DFT results

formula & system & functional & remark & C_Q(¹⁷O) [MHz] \\
\hline
amorphous InGaZnO4 of low density (5.53 g/cm³) & O atom (bonded to 1 Ga and 2 Zn; to 1 Ga and 3 Zn without the defect; 2.86 Å from the defect) at interstitial H (charge -1; as a hydroxyl; nearest metals Zn at 2.3 Å, Zn at 2.4 Å, Ga at 3.0 Å, In at 3.0 Å and Zn at 3.0 Å) & LAK on r2SCAN geometries & such values missed their lab check; a learned potential made the glass; metals trap two of the electrons, and in HSE06 such forms are almost never as stable as charge +1; includes a lasting rearrangement of the glass & 4.44 \\